Simulation summary

CaAuCuGe2(100) surface (space group I-4m2), 4.2 Å film / HSE06 (remark: doubtful) / density of states within about 0.2 eV of the Fermi level: 0.306 states/eV per atom
Sc4MoAl3 (space group I4/mmm), neutral V_Sc center, 32-atom cell / PBEsol / density of states within about 0.4 eV of the Fermi level: 0.758 states/eV per atom
RbK4CuO2Se (space group P4/mmm), Ba_Rb center, 1 in 4 / DD-r2SCANH / largest spin moment on one atom: 0.096 μB
SrPt4In (space group F-43m), Tl_In center, 1 in 4 / r²SCAN / lattice constant a: 7.704 Å / mean distance from the doped site to its 16 nearest neighbours: 3.248 Å / change in volume per atom: 0.443 %
Cd4As3P5 (space group P1) / AM05 (remark: doubtful: it includes the strain energy of another functional's geometry) / formation energy: -0.05 eV/atom
Zr2Ni2GeSb (space group I-42d) / SevenNet-l3i5 (machine-learned potential) (remark: without LO-TO splitting) / highest zone-center phonon frequency: 244 cm-1
BeAg2I4(101) surface (space group I-42m), 16.7 Å film / SCAN+rVV10 / electron affinity: 3.32 eV
V2RhGa (space group I4/mmm), (100) surface, 10.3 Å film / r²SCAN / density of states within about 0.2 eV of the Fermi level: 0.900 states/eV per atom
Mg4Pt2GaGe (space group P-6m2) / PBEsol / lowest optical phonon at the zone centre (negative if imaginary): 66.85 cm⁻¹
SrPtGa3(100) surface (space group I4mm), 10.9 Å film / HSE06 (remark: doubtful) / density of states within about 0.2 eV of the Fermi level: 0.390 states/eV per atom
Ag4CdGe2S7 (space group Cc) / HSE06 / calculated widest gap near the Fermi level: 1.857 eV / calculated gap between filled and empty levels: 1.857 eV
ordered CdBe2Se2.5S0.5 (space group P1) / HSE06 / hole mass (harmonic mean over directions): 0.435 m_e / energy of mixing from CdBe2S3 and CdBe2Se3 in the Cc structure: 4.890 meV/atom